Computed values

Task: estimate the r2SCAN+rVV10 result for Mg₆O₈Ti in Fm-3m, cubic.
Answer: density ρ 3.60 g/cc, energy above the lowest-energy combination of other phases 35 meV per atom and cohesive energy per atom 5.65 eV/atom

Q: What does r2SCAN meta-GGA give for stannite Cu2CdGeSe4 in I-42m?
A: The density ρ is 5.65 g/cc, the energy above the lowest-energy combination of other phases is 3 meV per atom and the cohesive energy per atom is 3.27 eV/atom.
Measurements on Cu2CdGeSe4 (I-42m) find a density of 5.45 g/cm³ (α, stannite type).

Q: What does r2SCAN+rVV10 give for Hg₃In₂Se₆ in R3, rhombohedral?
A: The density ρ is 6.83 g/cc, the energy above the lowest-energy combination of other phases is 22 meV per atom and the cohesive energy per atom is 2.59 eV/atom.

Task: estimate the r2SCAN meta-GGA result for La₆TbTe₈ in Fm-3m, cubic.
Answer: density ρ 6.20 g/cc, energy above the lowest-energy combination of other phases -6 meV per atom and density of states at the Fermi level 0.54 per eV per atom

Q: What does r2SCAN meta-GGA give for huntite-type neodymium gallium borate?
A: The density ρ is 4.99 g/cc and the energy above the lowest-energy combination of other phases is 8 meV per atom.

Task: estimate the r2SCAN+rVV10 result for CuZn2GaS4 in I-42m.
Answer: density ρ 4.31 g/cc, energy above the lowest-energy combination of other phases 3 meV per atom and cohesive energy per atom 3.68 eV/atom

Task: estimate the r2SCAN meta-GGA result for double perovskite InO₆OsSr₂.
Answer: density ρ 7.29 g/cc, energy above the lowest-energy combination of other phases -34 meV per atom and cohesive energy per atom 5.35 eV/atom

Q: What does r2SCAN meta-GGA give for Bi₆In₂Sr₅ in Pbam, orthorhombic?
A: The density ρ is 6.78 g/cc, the energy above the lowest-energy combination of other phases is -19 meV per atom, the cohesive energy per atom is 2.97 eV/atom and the density of states at the Fermi level is 0.15 per eV per atom.